PET-OMat-S (machine-learned potential) predicts that Al2WTi in Pmmm (shear strain of +4.5% between the [001] and [010] directions) has a strain-induced change in total energy of 10.07 meV per atom and a shear stress σs of 4.550 GPa.

HSE06@PBE gives Zr2BiKO6 in Pmm2 (at a pressure of 2.5 GPa) a calculated smallest direct gap of 4.893 eV.

WC predicts that ZnCdTe2 in R3m (-3.6% (0001) biaxial strain, out-of-plane dimension fixed) has an electron effective mass m* of 0.06 m0.

HSE06@PBE gives HfGeSi2N4O2 in P1 a calculated smallest direct gap of 5.114 eV.

PET-OMat-S (machine-learned potential) predicts that LaIr3GeSi in P-6m2 has an atomic volume of 18 Å^3/atom.

DFT (r2SCAN) gives In3MnF6 in P4/mnc a net magnetic moment μ of 0.4 μB per atom.

PBE+D3(BJ) predicts that TiF2Br2 in Cmmm has a maximum distance from Ti to its first-shell neighbors of 1.955 Å.

DFT-PBEsol gives TaVO4 in Cmc21 (at a pressure of 5 GPa) a ρ of 7.515 g/cm3, an average nearest-neighbour interatomic distance of 1.940 Å and a mean distance between the vanadium site and the 5 closest atoms of 2.045 Å.

PBE+D4 predicts that Ga6InAlN8 in P-42m has an atomic volume of 12 Å^3/atom.

MACE-MPA-0+D3(BJ) (machine-learned potential) predicts that TaLi2AsO6 in R-3 has a bulk elastic modulus of 169 GPa.

PBEsol+D3 predicts that ice XI (dihydrogen monoxide) has a calculated energy gap of 6.1 eV. When H2O (ice, P63/mmc) is measured, the optical gap is 7.4 eV (ultraviolet absorption edge).

DFT-PBE predicts that Fe5ZnO8 in F-43m (-1.2% uniaxial strain along [110]) has a net magnetic moment μ of 1.0 μB per atom. Experiment gives unstrained Zn0.5Fe2.5O4 (alloy, spinel, Fd-3m) a saturation moment per atom of 0.829 μB.